Computed values

Mn2AlB2 MAB phase (Cmmm) was studied in PBEsol+DMFT, where its largest persistent d-electron local moment in the paramagnet equals 0.442 μB, its max. instantaneous d moment equals 1.866 μB and its quasiparticle mass enhancement factor m*/mb equals 1.614.